crystal & symmetry & method & unit-cell parameter a [Å] & expt. \\
\hline
γ-Si3N4 & Fd-3m & LAK & 7.737 & a = 7.8 Å (γ, powder, X-ray diffraction) \\